First-principles data

Task: estimate the r2SCAN meta-GGA result for orthorhombic CaLaNiCu (Amm2, #38).
Answer: elastic constant (C44) 22.6 GPa, elastic constant (C55) 19.4 GPa and elastic constant (C66) 16.7 GPa

Task: estimate the r2SCAN meta-GGA result for tetragonal AgAu6Bi (P4/mmm, #123).
Answer: elastic constant (C11) 135 GPa, elastic constant (C12) 110 GPa, elastic constant (C13) 119 GPa, elastic constant (C33) 127 GPa, elastic constant (C44) 12.8 GPa and elastic constant (C66) 15.5 GPa

Q: What does r2SCAN+rVV10 give for tetragonal Cu6NbVTe8 (P-42m, #111)?
A: The elastic constant (C11) is 68.6 GPa, the elastic constant (C12) is 22.3 GPa, the elastic constant (C13) is 22.3 GPa, the elastic constant (C33) is 68.4 GPa, the elastic constant (C44) is 24.1 GPa and the elastic constant (C66) is 24.2 GPa.

Q: What does r2SCAN+U give for monoclinic MgMnTi(PO4)3 (Cc, #9)?
A: The elastic constant (C46) is -9.8 GPa.

Task: estimate the r2SCAN meta-GGA result for tetragonal Ti2MnFePt2Al2 (P-4m2, #115).
Answer: elastic constant (C11) 342 GPa, elastic constant (C12) 107 GPa, elastic constant (C13) 140 GPa, elastic constant (C33) 312 GPa, elastic constant (C44) 118 GPa and elastic constant (C66) 82.9 GPa

Q: What does r2SCAN meta-GGA give for tetragonal LaTiIr2Al (I-4m2, #119)?
A: The elastic constant (C11) is 171 GPa, the elastic constant (C12) is 122 GPa, the elastic constant (C13) is 124 GPa, the elastic constant (C33) is 190 GPa, the elastic constant (C44) is 11.9 GPa and the elastic constant (C66) is 39.3 GPa.

Q: What does r2SCAN meta-GGA give for tetragonal Ni4AgAl5 (P4/mmm, #123)?
A: The elastic constant (C11) is 225 GPa, the elastic constant (C12) is 123 GPa, the elastic constant (C13) is 129 GPa, the elastic constant (C33) is 184 GPa, the elastic constant (C44) is 100 GPa and the elastic constant (C66) is 113 GPa.

Task: estimate the r2SCAN+U result for monoclinic Y2NiGeO6 (P21/c, #14).
Answer: elastic constant (C11) 304 GPa, elastic constant (C12) 145 GPa, elastic constant (C13) 128 GPa, elastic constant (C22) 306 GPa, elastic constant (C23) 144 GPa and elastic constant (C33) 298 GPa